First-principles data

## wurtzite zinc oxide in P6_3mc, As(Zn) defect, charge +2, spin 1/2, about C3v symmetry, nucleus: Zn with 4 O at 1.94 to 2.16 Å, 3.35 Å from the atom with the most spin, mean of 3 alike
DD-PBE0 on HSE06 geometries results
remark: this charge is never the stable one
quadrupole coupling constant of ⁶⁷Zn: 28.6 MHz
Voronoi atomic spin population ρ: 0.003 electrons